HSE06 predicts that gallium-site indium next to a nitrogen vacancy (In_{Ga}–V_{N}) in GaN (charge +2, spin 1/2, about Cs symmetry, nucleus: Ga with 3 N at 1.88 Å, 3.38 Å from the atom with the most spin) (remark: the isotropic part lacks core polarization) has a ⁶⁹Ga A-tensor eigenvalue of least magnitude of -19.4 MHz, a ⁶⁹Ga A-tensor eigenvalue of intermediate magnitude of -56.0 MHz and a ⁶⁹Ga A-tensor eigenvalue of largest magnitude of -56.1 MHz.